r2SCAN+rVV10 gives Nb3Co2NiSi3 [P3m1] a calculated VBM–CBM gap of 0.00 eV.